We ran HSE06 on r²SCAN geometries on an O atom (bonded to 3 In; 2.77 Å from the defect) at an O vacancy holding two H (charge +2; as one H on metal and a hydroxyl; the missing O was bonded to 1 In, 1 Ga and 1 Zn; nearest metals Zn at 1.9 Å, In at 2.1 Å, Ga at 2.7 Å, Zn at 3.4 Å and Zn at 3.4 Å) in InGaZnO4 (amorphous, low density, 5.53 g/cm³) (remark: such values missed their lab check; a learned potential made the glass) and found that its C_Q(¹⁷O) is 4.64 MHz.